Computed values

crystal; case; method; net spin magnetization summed over all C sites [electrons]; net spin magnetization summed over all Hf sites [electrons]; net spin magnetization summed over all Li sites [electrons]; net spin magnetization summed over all O sites [electrons]
baddeleyite-type hafnia; lithium–carbon complex (Li_i–C_O), S = 1/2 center of charge 0 and roughly C1 symmetry, on the O site coordinated by 4 Hf at 2.20 Å on average; r²SCAN on HSE06 geometries; 0.69; 0.11; 0.00; 0.20